Formula; Space group; Case; Functional; Remark; Result; expt.
ZrTi4Nb3N8; R3m; at 5 GPa; LDA; -; DOS within ~0.4 eV of EF 0.386 states/eV per atom; -
cubic MnCoS; F-43m, #216; -; PBE; -; "DOS within ~0.4 eV of EF 0.644 states/eV per atom; spin polarization around the Fermi energy 94.31 %; largest on-site spin moment 3.199 Bohr magnetons"; -
MnPt; P4/mmm; +3% biaxial strain in the (001) plane; PBEsol; doubtful: the run may have ended in a false, metastable or unconverged electronic or spin state; "DOS within ~0.4 eV of EF 0.526 states/eV per atom; highest Gamma-point phonon wavenumber of the calculated cell 230.4 1/cm; largest on-site spin moment 3.566 Bohr magnetons; E(ε) − E(0) 15.11 meV/atom; mean in-plane stress (negative in compression) 5.557 GPa"; unstrained MnPt (tetragonal, P4/mmm): ordered moment 4.3 μB (for Mn, 290 K)
tetragonal iron tellurate; P42/mnm, #136; nonmagnetic calculation; PBE; -; DOS within ~0.4 eV of EF 0.680 states/eV per atom; -
hexagonal HfRe2; P63/mmc, #194; -; r²SCAN; -; DOS within ~0.4 eV of EF 0.782 states/eV per atom; -
trigonal HfZr2N3; P-3m1, #164; -; r²SCAN; -; DOS within ~0.4 eV of EF 0.314 states/eV per atom; -
monoclinic PbSi3C2Ge2; Pm, #6; under uniaxial strain of +2% in the [001] direction; PBE; -; DOS within ~0.4 eV of EF 0.202 states/eV per atom; -
tetragonal Ti7C3N4; I4mm, #107; at a pressure of 4.5 GPa; PBE; -; DOS within ~0.4 eV of EF 0.308 states/eV per atom; -
trigonal Mo3ReS5Se3; P3m1, #156; under uniaxial strain of +1.2% in the [11-20] direction; rev-vdW-DF2; -; "DOS within ~0.4 eV of EF 0.274 states/eV per atom; E(ε) − E(0) 1.287 meV/atom; tension-positive uniaxial stress 1.842 GPa"; -
WMo2N3; C2/m; -; PBEsol; -; "DOS within ~0.4 eV of EF 0.452 states/eV per atom; isotropic shear modulus μ (Hill approximation) 244.3 GPa; Young's modulus (Voigt–Reuss–Hill average) 606.8 GPa"; -
trigonal Ti2CN; P3m1, #156; +2.4% axial strain along [0001] at fixed cross-section; LDA; -; DOS within ~0.4 eV of EF 0.324 states/eV per atom; -
trigonal In2Al4N5Sb; P3m1, #156; at a pressure of 2 GPa; PBE; -; DOS within ~0.4 eV of EF 0.111 states/eV per atom; -
monoclinic V2TaNbO8; C2/m, #12; +3% axial strain along [100] at fixed cross-section; PBE; -; "DOS within ~0.4 eV of EF 0.503 states/eV per atom; spin polarization around the Fermi energy 87.99 %; largest on-site spin moment 1.704 Bohr magnetons; E(ε) − E(0) 7.583 meV/atom; tension-positive uniaxial stress 7.676 GPa"; -
orthorhombic MnFePtNi9; Amm2, #38; under uniaxial strain of +4.5% in the [100] direction; PBE; -; "DOS within ~0.4 eV of EF 1.154 states/eV per atom; spin polarization around the Fermi energy -39.11 %; largest on-site spin moment 3.309 Bohr magnetons"; -
MgMn2Se4; Fd-3m; no spin; PBE; doubtful; DOS within ~0.4 eV of EF 1.597 states/eV per atom; -
rhombohedral cobalt aluminide; R-3m, #166; alternating spin-up and spin-down (10-11) planes; PBE; -; "DOS within ~0.4 eV of EF 1.087 states/eV per atom; largest on-site spin moment 0.000 Bohr magnetons; energy relative to the ferromagnetically initialized state 19.98 meV per Co atom"; -
hexagonal Nb2MoN3; P-6m2, #187; -; PBEsol; -; DOS within ~0.4 eV of EF 0.359 states/eV per atom; -
monoclinic TaWS4; Cm, #8; +3.6% axial strain along [100] at fixed cross-section; r²SCAN; doubtful: the average over energy may be far from the value at the Fermi level itself, and can even change the other way; DOS within ~0.4 eV of EF 0.282 states/eV per atom; -
tetragonal Ti3Ta2Al11; P4mm, #99; under uniaxial strain of +3.6% in the [100] direction; PBE; -; DOS within ~0.4 eV of EF 0.428 states/eV per atom; -
HfNbV2O8; C2/m; +2.4% biaxial strain in the (100) plane, other dimensions held; RPBE; doubtful; "DOS within ~0.4 eV of EF 0.496 states/eV per atom; spin polarization around the Fermi energy 99.74 %"; -
hexagonal Ta6AlSiC4; P-6m2, #187; -; r²SCAN; -; DOS within ~0.4 eV of EF 0.314 states/eV per atom; -
Ta6NbC7; R-3m; at 3 GPa; PBEsol; -; DOS within ~0.4 eV of EF 0.310 states/eV per atom; -
trigonal GeSi5C5Sn; P3m1, #156; +2.4% biaxial strain parallel to (0001); GFN1-xTB (tight binding); -; DOS within ~0.4 eV of EF 0.264 states/eV per atom; -
cubic CoNi3W8; Pm-3m, #221; -; PW91; -; "DOS within ~0.4 eV of EF 1.193 states/eV per atom; spin polarization around the Fermi energy -10.28 %; largest on-site spin moment 1.050 Bohr magnetons"; -